Simulation summary

Bi3Sb2Te2 (space group C2/m, No. 12)
functional: r2SCAN+rVV10
ε′(633 nm): 8.7
imaginary part of the relative permittivity at 633 nm: 35

Ca2SnBr6 (calcium tin bromide) (space group P-31m, No. 162)
functional: r2SCAN+rVV10
principal component of the electric field gradient at the bromine site: 7.67 ×10²¹ V/m²
bromine electric field gradient (EFG) asymmetry parameter: 0.43
magnitude of C_Q(Br): 57.2 MHz
Br NQR frequency ν_NQR (highest line): 29.5 MHz